Simulation summary

compound; symmetry; system; theory; result; observed
Nb2As4O15; P21; -; r2SCAN meta-GGA; "crystallographic density Dx 3.71 g cm⁻³; energy relative to the most stable decomposition products 70 meV atom⁻¹; E_coh 4.93 eV atom⁻¹"; -
1T-TaSe2; P-3m1; -; r2SCAN+D4; "crystallographic density Dx 8.35 g cm⁻³; energy relative to the most stable decomposition products 34 meV atom⁻¹; total DOS at the Fermi energy 0.54 per eV per atom"; density = 8.569 g/cm³ (1T)
potassium lead selenide KPb31Se32; Pm-3m, no. 221; -; r2SCAN+rVV10; "crystallographic density Dx 8.07 g cm⁻³; energy relative to the most stable decomposition products 3 meV atom⁻¹; E_coh 3.55 eV atom⁻¹; total DOS at the Fermi energy 0.14 per eV per atom"; -
A15 Cr3Ru; Pm-3n; -; DFT (PBEsol); "crystallographic density Dx 8.94 g cm⁻³; energy relative to the most stable decomposition products 79 meV atom⁻¹; total DOS at the Fermi energy 1.42 per eV per atom"; -
BaSr2Au8Sn3 intermetallic; Pnnm, no. 58; -; r2SCAN meta-GGA; "crystallographic density Dx 11.25 g cm⁻³; energy relative to the most stable decomposition products 7 meV atom⁻¹; E_coh 3.66 eV atom⁻¹; total DOS at the Fermi energy 0.29 per eV per atom"; -
zirconium tantalum silicide ZrTaSi; Pnma, no. 62; -; r2SCAN meta-GGA; "crystallographic density Dx 9.27 g cm⁻³; energy relative to the most stable decomposition products -44 meV atom⁻¹; E_coh 6.89 eV atom⁻¹; total DOS at the Fermi energy 0.53 per eV per atom"; -
Nb54P; P4/mmm; no spin; r2SCAN meta-GGA; "crystallographic density Dx 8.43 g cm⁻³; E_coh 6.39 eV atom⁻¹; total DOS at the Fermi energy 1.258 per eV per atom"; -
iron titanium oxide Fe6Ti4O15; P-1, no. 2; -; r2SCAN+U; "crystallographic density Dx 4.85 g cm⁻³; energy relative to the most stable decomposition products 13 meV atom⁻¹"; -
wolframite-type MnMoO4; P2/c; -; r2SCAN+U; "crystallographic density Dx 5.20 g cm⁻³; energy relative to the most stable decomposition products -78 meV atom⁻¹"; MnMoO4 (α, C2/m): density = 4.05 g/cm³ (297 K, pycnometry)
iron gallium germanide FeGaGe; I4mm, no. 107; -; r2SCAN meta-GGA; "crystallographic density Dx 8.08 g cm⁻³; energy relative to the most stable decomposition products 209 meV atom⁻¹; E_coh 3.66 eV atom⁻¹; total DOS at the Fermi energy 0.21 per eV per atom"; -
HfTaGe; Pnma; -; r2SCAN+rVV10; "crystallographic density Dx 13.35 g cm⁻³; energy relative to the most stable decomposition products -49 meV atom⁻¹; E_coh 7.03 eV atom⁻¹; total DOS at the Fermi energy 0.44 per eV per atom"; -
Mg5Zn2; Ibam; -; r2SCAN meta-GGA; "crystallographic density Dx 3.04 g cm⁻³; energy relative to the most stable decomposition products 19 meV atom⁻¹; E_coh 1.69 eV atom⁻¹; total DOS at the Fermi energy 0.33 per eV per atom"; -
MnFe3Al4; P4/mmm; no spin; r2SCAN meta-GGA; "crystallographic density Dx 5.91 g cm⁻³; E_coh 3.96 eV atom⁻¹; total DOS at the Fermi energy 1.433 per eV per atom"; -
zirconium iron nitride Zr4FeN2; Cmcm, no. 63; -; r2SCAN meta-GGA; "crystallographic density Dx 7.03 g cm⁻³; energy relative to the most stable decomposition products 46 meV atom⁻¹; E_coh 6.45 eV atom⁻¹; total DOS at the Fermi energy 0.41 per eV per atom"; -
yttrium copper telluride YCuTe2; P3m1, no. 156; -; r2SCAN+rVV10; "crystallographic density Dx 6.10 g cm⁻³; E_coh 4.42 eV atom⁻¹"; -
scandium tantalum nitride Sc4TaN5; C2/m, no. 12; -; r2SCAN+rVV10; "crystallographic density Dx 6.50 g cm⁻³; energy relative to the most stable decomposition products 23 meV atom⁻¹; E_coh 7.02 eV atom⁻¹; total DOS at the Fermi energy 0.19 per eV per atom"; -
tantalum selenide TaSe3; P2_1/m, no. 11; -; r2SCAN+D4; "crystallographic density Dx 7.85 g cm⁻³; energy relative to the most stable decomposition products -43 meV atom⁻¹; total DOS at the Fermi energy 0.15 per eV per atom"; -
Zr3SiN; Cmcm, no. 63; -; r2SCAN+rVV10; "crystallographic density Dx 6.35 g cm⁻³; energy relative to the most stable decomposition products -22 meV atom⁻¹; E_coh 6.85 eV atom⁻¹; total DOS at the Fermi energy 0.42 per eV per atom"; -
K4Ni3O6; P1; -; r2SCAN+U; "crystallographic density Dx 3.37 g cm⁻³; energy relative to the most stable decomposition products 1 meV atom⁻¹"; -
Hf3Cu4Ga4 intermetallic; Immm, no. 71; -; r2SCAN meta-GGA; "crystallographic density Dx 10.49 g cm⁻³; energy relative to the most stable decomposition products 4 meV atom⁻¹; E_coh 4.61 eV atom⁻¹; total DOS at the Fermi energy 0.29 per eV per atom"; -
tantalum nickel selenide Ta2Ni3Se8; Pbam, no. 55; -; r2SCAN+rVV10; "crystallographic density Dx 7.21 g cm⁻³; energy relative to the most stable decomposition products -31 meV atom⁻¹; E_coh 4.76 eV atom⁻¹"; -
9R-BaSiO3; -; -; r2SCAN meta-GGA; "crystallographic density Dx 5.98 g cm⁻³; energy relative to the most stable decomposition products 256 meV atom⁻¹; E_coh 6.03 eV atom⁻¹"; BaSiO3 (P212121): density = 4.4 g/cm³ (given as specific gravity)
gadolinium copper tungsten oxide GdCuW2O8; P-1, no. 2; -; r2SCAN+U; "crystallographic density Dx 7.89 g cm⁻³; energy relative to the most stable decomposition products 23 meV atom⁻¹"; -
LiPd6As; I4/mmm; -; r2SCAN meta-GGA; "crystallographic density Dx 10.48 g cm⁻³; energy relative to the most stable decomposition products 8 meV atom⁻¹; E_coh 3.98 eV atom⁻¹; total DOS at the Fermi energy 0.60 per eV per atom"; -